Calculated properties

When orthorhombic indium orthovanadate is calculated with DFT-HSE06, the frequency of the lowest Γ-point optical mode (negative values denote imaginary frequencies) is 109.6 1/cm.

When CaF2 (Fm-3m) is measured, the shear modulus is 42.4 GPa (fluorite, 298 K, Voigt-Reuss-Hill average), the Young's modulus is 96.5 GPa (single crystal), the C11 is 165 GPa (single crystal, 220 K), the C12 is 47 GPa (single crystal, 298 K), the C44 is 34 GPa and the Poisson's ratio is 0.29 (fluorite, isotropic polycrystal average). When fluorite calcium difluoride is calculated with DFT-PBEsol, the VRH shear modulus G is 42.19 GPa, the Young's modulus (Voigt–Reuss–Hill average) is 108.9 GPa, the elastic tensor component C11 is 166.6 GPa, the elastic tensor component C12 is 46.89 GPa, the elastic tensor component C44 is 33.29 GPa and the Poisson's ratio νH in the Hill approximation is 0.291.